First-principles data

Within HSE06, a vanadium substitutional on niobium in TiNbRu₂ [P4/mmm, tetragonal] (substitution level 1/8) (remark: doubtful: it includes the strain energy of another functional's geometry) is found to have a substitution energy of -0.01 eV. Within r2SCAN+SOC, Sb substituting for S in Sc2CS [P63/mmc] (1 in 8) is found to have a substitution energy of 4.49 eV. The point defect Sc_Ta in Ta₂N [P-31m, trigonal] (substitution level 1/18) was studied in r2SCAN+rVV10, where its substitution energy equals -0.91 eV. Within AM05, the point defect Ru_Os in OsSbTe [P2₁/c, monoclinic] (substitution level 1/16) (remark: doubtful: it includes the strain energy of another functional's geometry) is found to have a substitution energy of -0.70 eV. The point defect Hf_La in BaLa₂RuO₆ [R-3, rhombohedral] (substitution level 1/8) was studied in HSE06 (remark: doubtful: it includes the strain energy of another functional's geometry), where its substitution energy equals 0.26 eV. Within r2SCAN+SOC, the point defect Sc_Ge in beta-MoGe₂ (substitution level 1/18) (remark: doubtful: it includes the strain energy of another functional's geometry) is found to have a substitution energy of -0.48 eV. Within r2SCAN, the point defect Zn_Cd in MgCdHg₂Se₄ [I-42m, tetragonal] (substitution level 1/4) is found to have a substitution energy of -0.08 eV. Within MACE-MPA-0 (machine-learned potential), the point defect Bi_Mo (site 2 of 3) in Mo₃S₅Se [P3m1, trigonal] (substitution level 1/12) (remark: doubtful: it includes the strain energy of another functional's geometry) is found to have a substitution energy of 6.13 eV. The point defect Hf_Cu in delafossite YCuO₂ [R-3m, rhombohedral] (substitution level 1/7) was studied in PBEsol (remark: doubtful: two programs disagree under PBEsol), where its substitution energy equals -0.71 eV. Within r2SCAN, the point defect Y_Ta in Ta₂GaC MAX phase (substitution level 1/16) is found to have a substitution energy of 0.30 eV. The point defect O_B (6-fold site) in Ru₂B₃ [P6₃/mmc, hexagonal] (substitution level 1/24) was studied in r2SCAN, where its substitution energy equals 2.19 eV. Within PET-OMAD-S (machine-learned potential), Hf substituting for La in LaNi4Si [Cmmm] (1 in 6) is found to have a substitution energy of -0.48 eV.